Computed values

Q: What does DFT (r2SCAN) give for Hf3MoC4 (hafnium molybdenum carbide) [Pm-3m]?
A: The heat of formation is -0.84 eV/atom.